Simulation summary

Task: estimate the rev-vdW-DF2 result for the elementary reaction CH₃NC(CH₃)NCH₂* → CH₃NC(CH₃)N* + CH₂* on the Sc–Si termination of ScSi(010) (indices for a cell with c < a < b).
Answer: C–N distance in the transition state, breaking bond 2.28 angstrom, imaginary frequency of the transition state (magnitude, rigid slab) 314 cm-1, net Bader charge on the adsorbate in the activated complex -1.64 e and ZPE(TS) − ZPE(reactant state) -0.11 eV